First-principles data

compound, case, functional, remark, lower limit of log10 of the uptake rate on TiN(100) over that on SiO2 (150 °C), lower limit of log10 of the uptake rate on TiN(100) over that on SiO2 (250 °C), lower limit of log10 of the uptake rate on TiN(100) over that on SiO2 (350 °C), upper limit of log10 of the uptake rate on TiN(100) over that on SiO2 (150 °C), upper limit of log10 of the uptake rate on TiN(100) over that on SiO2 (250 °C), upper limit of log10 of the uptake rate on TiN(100) over that on SiO2 (350 °C)
bare TiN(100) vs. amorphous SiO2 (4.1 OH nm⁻²), "initial uptake of HfCl4 after the inhibitor pyridine (100 Pa; a layer with a one-molecule gap in each cell wherever it stays), precursor gas at 10 Pa", transition-state theory on rev-vdW-DF2//r²SCAN+rVV10 (no better than guessing on published processes), "this method missed its lab check on sticking probabilities; first steps on ideal surfaces, not a film's selectivity; one patch of a glass that a learned potential made; the limits are for a further step that takes 1 s or no time; the slab has a lower form; this approach missed its lab check on selectivity; uptake on TiN(100) may be too high", -11.7, -12.3, -12.4, -7.1, -6.3, -5.4